Relaxed structures from a DFT study of B on Si's site next to P on Si's site in HfSiO4 (I41/amd)

They can include metastable forms and reference structures, such as a clean host or a free molecule. Learned potentials proposed many of the starting structures, and made any amorphous part.

A periodic cell (BHf30O120PSi28), relaxed in HSEsol:
180
Lattice="9.8199 3.2733 8.8908 3.2733 -9.8199 -8.8908 -3.2733 9.8199 -8.8908" pbc="T T T"
O 0 1.215 -15.901
Si -0.001 0.001 -14.842
O 1.204 -3.274 -14.403
O 1.201 0 -13.751
Hf 3.257 -0.019 -13.347
Si -0.009 3.273 -13.329
O 3.271 -2.085 -12.927
O 3.278 2.061 -12.932
O 0.005 2.067 -12.253
O 0.005 4.478 -12.257
Si 3.266 -3.297 -11.853
Hf 0 0.004 -11.849
Si 3.3 3.266 -11.848
O 4.483 -0.003 -11.455
O 2.067 -0.006 -11.448
O -2.066 6.536 -11.437
O 2.057 -3.277 -10.775
O 4.477 -3.282 -10.779
O 2.092 3.267 -10.772
O 4.53 3.269 -10.802
Si 3.271 -6.542 -10.372
Si 3.277 -0.004 -10.378
Hf 0.012 3.264 -10.357
Hf 6.639 3.276 -10.374
O 6.542 -1.209 -9.974
O 6.558 1.206 -10.011
O 0.009 5.329 -9.956
O -0.007 1.203 -9.943
O 3.267 -7.738 -9.298
O 3.267 -5.333 -9.299
O 3.278 -1.209 -9.303
O 3.284 1.206 -9.309
O 3.279 5.334 -9.303
Hf 3.265 -3.274 -8.885
Si 6.549 0.01 -8.911
Hf 3.296 3.268 -8.891
Si -0.001 6.542 -8.889
O 5.341 -3.28 -8.479
O 1.193 -3.244 -8.465
O 1.216 3.246 -8.464
O 5.365 3.28 -8.495
O 7.767 3.28 -8.52
O 5.34 -6.545 -7.809
O 1.216 0.001 -7.797
O 5.344 0.017 -7.836
O 7.753 0.005 -7.834
O -1.207 6.53 -7.814
O 1.208 6.544 -7.818
Hf 3.26 -6.559 -7.416
Si 6.548 -3.278 -7.406
Hf 3.272 -0.001 -7.416
Si 0.009 3.245 -7.385
Si 6.569 3.286 -7.42
Hf 3.271 6.544 -7.412
O 3.264 -4.483 -6.997
O 3.279 -2.067 -6.998
O 3.291 2.065 -7.003
O 9.818 2.061 -7.011
O 3.277 4.478 -7.001
O 6.554 -4.487 -6.33
O 6.547 -2.068 -6.337
O -0.002 2.042 -6.29
O 6.57 2.076 -6.35
O 0.007 4.458 -6.324
O 6.567 4.493 -6.347
O -0.023 8.604 -6.345
Hf 6.501 -6.555 -5.913
Si 3.268 -3.275 -5.924
Hf 6.55 0.007 -5.937
Si 3.278 3.27 -5.926
Hf -0.004 6.517 -5.921
Hf 6.546 6.574 -5.925
Hf 0.047 0 -5.771
O 4.474 -6.548 -5.513
O 2.093 0 -5.518
O 4.493 0 -5.525
O 8.61 0.003 -5.52
O 2.066 6.539 -5.518
O 4.479 6.547 -5.522
O 8.61 6.55 -5.516
O 4.48 -3.284 -4.855
O 8.615 -3.267 -4.852
O 4.489 3.28 -4.858
O 8.618 3.278 -4.86
O 2.06 9.81 -4.859
O 2.065 -3.261 -4.846
O 2.074 3.256 -4.848
Hf 6.556 3.286 -4.457
Hf 6.541 -3.269 -4.444
Si 3.294 -0.003 -4.443
Si 9.814 0.014 -4.445
Hf 0.008 3.193 -4.404
Si 3.273 6.532 -4.448
O 6.551 -5.348 -4.037
O 6.543 -1.203 -4.037
O 6.542 1.213 -4.042
O -0.007 5.312 -4.03
O 6.55 5.357 -4.039
O 6.546 7.78 -4.032
O 0 1.135 -3.934
O 9.812 -5.375 -3.464
O 3.288 -1.215 -3.38
O 9.809 -1.195 -3.369
O 3.287 1.208 -3.378
O 9.812 1.212 -3.362
O 3.276 5.334 -3.367
O 3.271 7.743 -3.374
Hf 3.271 -3.278 -2.96
Hf 9.821 -3.224 -2.978
Si 6.525 0.007 -2.963
Hf 3.276 3.266 -2.96
Si 6.551 6.568 -2.965
Hf 3.27 9.775 -2.983
O 5.343 -3.279 -2.557
O 7.758 -3.279 -2.559
O 5.341 3.281 -2.56
O 7.755 3.281 -2.56
O 5.328 9.815 -2.55
O 11.877 -3.267 -2.548
O 1.212 3.283 -2.543
O 1.127 0 -1.984
O 5.315 0.003 -1.892
O 7.736 0.006 -1.887
O 5.343 6.551 -1.888
O 7.758 6.551 -1.884
Si 6.55 -3.278 -1.484
Hf 3.186 -0.006 -1.519
Hf 9.807 0.023 -1.462
Si 6.547 3.278 -1.493
Hf 3.273 6.533 -1.474
Si 6.541 9.817 -1.482
O 9.83 -4.472 -1.116
O 3.26 -2.074 -1.077
O 9.808 -2.056 -1.076
O 3.273 2.062 -1.068
O 9.804 2.078 -1.051
O 3.292 4.473 -1.058
O 6.547 -2.07 -0.413
O 6.543 2.075 -0.411
O 6.546 4.477 -0.408
O 6.544 8.607 -0.411
O 6.542 11.012 -0.407
Hf 0.006 0 -0.129
Si 9.815 -3.275 -0.015
Hf 6.518 -0.005 -0.011
Si 3.28 3.263 0.013
Si 9.816 3.278 0.042
Hf 6.554 6.555 0.001
O 2.05 -0.004 0.375
O 4.466 -0.005 0.407
O 8.597 0.03 0.425
O 4.484 6.541 0.413
O 8.62 6.519 0.429
O 8.609 -3.281 1.059
O 11.019 -3.269 1.062
O 4.48 3.264 1.109
O 8.606 3.276 1.121
Hf 6.56 3.273 1.439
Si 3.252 -0.01 1.466
Si 9.805 0.029 1.505
Hf 6.548 9.834 1.479
O 6.545 -1.201 1.885
O 6.531 1.227 1.904
O 6.541 5.319 1.909
O 6.552 7.746 1.889
O 3.256 1.201 2.546
O 9.81 -1.188 2.561
O 9.806 1.23 2.6
Si 6.542 0.003 2.958
Si 6.55 6.544 2.964
O 5.369 3.273 3.458
O 7.699 3.273 3.452
O 7.743 0.01 4.043
O 7.75 6.538 4.048
P 6.54 3.274 4.443
Hf 9.821 0.08 4.487
O 9.819 2.138 4.956
O 6.538 2.102 5.425
B 9.817 3.273 5.932
O 8.664 3.274 6.894

A periodic cell (BHf30O120PSi28, charge -2), relaxed in HSEsol:
180
Lattice="9.8199 3.2733 8.8908 3.2733 -9.8199 -8.8908 -3.2733 9.8199 -8.8908" pbc="T T T"
O -0.001 1.199 -15.892
Si 0.007 -0.007 -14.819
O 1.217 -3.294 -14.411
O 1.212 -0.009 -13.746
Hf 3.274 0.005 -13.333
Si 0.02 3.261 -13.35
O 3.279 -2.061 -12.922
O 3.26 2.056 -12.904
O 0.011 2.048 -12.28
O 0.005 4.472 -12.28
Si 3.277 -3.263 -11.846
Si 3.266 3.269 -11.836
O -2.064 6.535 -11.456
O 2.065 -0.019 -11.439
O 4.478 0.018 -11.444
O 2.074 -3.258 -10.773
O 4.485 -3.265 -10.773
O 2.057 3.263 -10.759
O 4.453 3.272 -10.759
Hf 6.53 3.285 -10.505
Si 3.243 -6.547 -10.383
Si 3.273 0.002 -10.366
Hf 0.006 3.266 -10.377
O 6.545 -1.19 -9.964
O -0.003 1.178 -9.972
O 6.543 1.225 -9.998
O 0.013 5.353 -9.983
O 3.267 -7.752 -9.304
O 3.261 -5.339 -9.306
O 3.291 -1.209 -9.299
O 3.244 1.202 -9.286
O 3.206 5.336 -9.257
Hf 3.282 -3.273 -8.881
Si 6.54 0.025 -8.907
Hf 3.201 3.271 -8.854
Hf 9.798 3.275 -8.893
Si 0.005 6.546 -8.895
O 1.216 -3.263 -8.48
O 5.36 -3.277 -8.476
O 5.293 3.262 -8.475
O 7.746 3.257 -8.494
O 1.112 3.264 -8.44
O 5.357 -6.542 -7.819
O 1.202 -0.042 -7.818
O 5.335 0.027 -7.827
O 7.757 0.017 -7.837
O -1.203 6.512 -7.82
O 1.205 6.58 -7.813
Hf 3.296 -6.55 -7.414
Si 6.577 -3.272 -7.399
Hf 3.252 -0.002 -7.399
Si 6.523 3.26 -7.443
Hf 3.272 6.549 -7.399
Si -0.195 3.273 -7.349
O 3.279 -4.483 -7.005
O 3.285 -2.071 -7.004
O 3.25 2.063 -6.976
O 9.833 2.057 -7
O 3.259 4.484 -6.969
O 6.549 -2.047 -6.356
O 6.549 4.465 -6.357
O 6.565 -4.486 -6.341
O 0.137 2.035 -6.294
O 6.548 2.061 -6.344
O 0.162 4.512 -6.303
O -0.011 8.62 -6.335
Hf 6.556 6.532 -5.975
Hf 6.637 -6.527 -5.873
Si 3.289 -3.277 -5.923
Hf 6.544 -0.008 -5.931
Si 3.28 3.272 -5.91
Hf 0.021 6.54 -5.922
O 4.502 -6.56 -5.528
O 2.056 -0.021 -5.508
O 4.473 0.011 -5.515
O 8.623 -0.01 -5.537
O 8.625 6.538 -5.533
O 2.081 6.581 -5.509
O 4.49 6.552 -5.523
O 2.06 -3.276 -4.871
O 4.499 3.27 -4.851
O 8.618 3.262 -4.858
O 2.062 9.815 -4.863
O 4.477 -3.271 -4.848
O 2.114 3.277 -4.793
O 8.552 -3.271 -4.733
Hf 6.557 3.266 -4.461
Hf 6.657 -3.272 -4.423
Si 3.264 0.003 -4.439
Si 9.822 -0.033 -4.449
Hf 0.083 3.272 -4.405
Si 3.289 6.576 -4.437
O 6.531 5.332 -4.08
O 6.531 7.756 -4.081
O 6.52 -5.35 -4.016
O 6.533 -1.192 -4.036
O 0.027 1.208 -4.006
O 6.553 1.212 -4.034
O 0.021 5.345 -4.016
O 9.834 -5.438 -3.472
O 3.27 -1.2 -3.361
O 9.838 -1.218 -3.364
O 3.274 1.213 -3.361
O 9.818 1.193 -3.387
O 3.279 5.36 -3.368
O 3.28 7.786 -3.371
Hf 9.713 -3.371 -3.12
Hf 3.292 -3.278 -2.981
Si 0.006 -0.009 -2.952
Si 6.543 0.003 -2.961
Hf 9.817 3.255 -2.953
Si 6.531 6.546 -3.025
Hf 3.274 9.918 -3.001
Hf 3.303 3.284 -2.937
O 11.892 -3.286 -2.598
O 5.356 3.272 -2.551
O 7.754 3.278 -2.552
O 5.341 9.839 -2.567
O 5.314 -3.257 -2.522
O 7.732 -3.297 -2.453
O 1.225 3.281 -2.521
O 7.736 6.543 -1.971
O 1.215 0 -1.879
O 5.338 0.01 -1.885
O 7.749 -0.006 -1.888
O 5.328 6.551 -1.94
Hf 3.274 0.005 -1.469
Hf 9.822 -0.042 -1.492
Si 6.555 3.267 -1.46
Hf 3.265 6.579 -1.481
Si 6.547 9.827 -1.496
Si 6.5 -3.277 -1.44
O 9.814 -4.511 -1.115
O 3.256 -2.053 -1.06
O 9.821 -2.062 -1.06
O 9.79 2.047 -1.062
O 3.313 2.081 -1.051
O 3.312 4.495 -1.057
O 6.519 -2.061 -0.378
O 6.559 2.063 -0.395
O 6.529 4.489 -0.411
O 6.522 8.615 -0.427
O 6.568 11.023 -0.408
Hf 6.522 6.535 -0.117
Si 9.82 -3.302 -0.046
Hf 6.551 0.013 0.006
Si 3.306 3.29 0.027
Si 9.808 3.258 0.014
O 8.609 6.548 0.213
O 2.063 0.021 0.419
O 4.48 0.007 0.42
O 8.613 -0.002 0.409
O 4.498 6.562 0.396
O 8.615 -3.305 1.049
O 11.028 -3.304 1.047
O 4.51 3.293 1.117
O 8.607 3.3 1.11
Si 3.271 0.014 1.491
Si 9.824 0.003 1.474
Hf 6.55 9.819 1.479
Hf 6.557 3.279 1.635
O 6.555 -1.204 1.898
O 6.556 1.202 1.89
O 6.668 5.4 1.896
O 6.668 7.732 1.887
O 9.828 -1.215 2.531
P 7.536 6.564 2.496
O 3.288 1.218 2.568
O 9.806 1.202 2.558
Si 6.549 0.004 2.966
Hf 9.76 3.28 3.01
O 5.421 3.268 3.467
O 7.697 3.279 3.47
O 7.76 -0.005 4.027
O 7.767 6.569 4.029
Hf 9.824 0.002 4.431
B 6.554 3.272 4.447
O 9.837 2.059 4.867
O 6.547 2.124 5.412
O 8.63 3.253 7.011
